{"compound": "TaMnGe4", "space_group": "C2/m", "method": "DFT (PBEsol)", "density of states within about 0.2 eV of the Fermi level [states/eV per atom]": 0.383, "spin polarisation near the Fermi level [%]": 8.96, "largest spin moment on one atom [μB]": 1.333}
{"compound": "rammelsbergite (NiAs2)", "space_group": "Pnnm", "system": "(100) surface, 11.7 Å film", "method": "DFT (PBEsol)", "density of states within about 0.2 eV of the Fermi level [states/eV per atom]": 0.334}